Computed values

Compound & Symmetry & Functional & D_calc [g/cm³] & Cohesive energy [eV/atom] & N(EF) [per eV per atom] \\
\hline
tetragonal AlBaSi & P4/nmm & r²SCAN & 3.52 & 3.82 & 0.376 \\